Simulation summary

Within r²SCAN+rVV10, C4H8N2O (P21/c) is found to have an energy above hull (E_hull) of 118 meV atom⁻¹, an energy of cohesion of 4.43 eV atom⁻¹ and a mass density of 1.44 g/cm^3.